Compound	Space group	Case	Theory	Remark	Result	experimental value
copper indium selenide	P3m1, #156	-	r2SCAN+rVV10	-	heat of formation -0.45 eV per atom	CuInSe2 (I-42d): formation enthalpy = -200 kJ/mol
Be₄P₂Te	P3m1, #156	-	r2SCAN+rVV10	-	incompressibility 83 GPa	-
Fe₆CoPt	R3̄m, #166	-	r2SCAN	-	heat of formation -0.16 eV per atom	-
aluminum orthophosphate	P4̄3m, #215	-	HSE06	-	theoretical minimum direct energy gap 7.95 eV	-
Fe₂VS₄	C2, #5	-	HSE06	-	average altermagnetic splitting ⟨ΔE⟩ from HSE06 0.070 eV	-
cotunnite-type zirconium oxide	-	-	r2SCAN	-	magnetization M 0.00 μB per atom	-
CuPtS₂	P2/m, #10	-	r2SCAN+rVV10	-	heat of formation -0.33 eV per atom	-
Sr(CF₄)₆(PF₆)₂	R3̄, #148	-	G0W0 with spin-orbit coupling	-	theoretical energy band gap 13.85 eV	-
Ta4Mn5CoAl2	Amm2	(011) surface	r2SCAN	-	surface energy γ 2.54 J m⁻²	-
Ag₄O(NO₃)₂	P4̄n2, #118	-	DD-r2SCANH with spin-orbit coupling	-	excess of the smallest direct bandgap over the fundamental bandgap at the DD-r2SCANH level 0.00 eV	-
Sc₃Ti₄N₈	C2/m, #12	-	r2SCAN	-	magnetization M 0.00 μB per atom	-
SrCu3O4	Pm-3n	-	r2SCAN+U	-	altermagnetic (AM) stabilisation energy ΔE = min(E_non-AM) − min(E_AM) -17.6 meV per magnetic atom	-
LaNi	Cmcm, #63	-	r2SCAN	-	atomic volume 22.5 Å3/atom	-
BaNiAlSi₂	R3m, #160	-	r2SCAN	-	atomic volume 20.4 Å3/atom	-
BaNi₂Fe₂N₄	P2₁/m, #11	-	r2SCAN	the magnetic order is undecided	magnetization M 0.05 μB per atom	-
GeRu₂O₇	C2/c, #15	-	r2SCAN+U	-	magnetization M 0.00 μB per atom	-